Simulation summary

rhombohedral As2 Ba3 Be3 H3 P1 (space group R3) by vdW-DF-cx (remark: doubtful: it includes the strain energy of another functional's geometry) → excess enthalpy over a mechanical mixture of P3m1 BaBePH and P3m1 BaBeAsH -0.186 meV atom⁻¹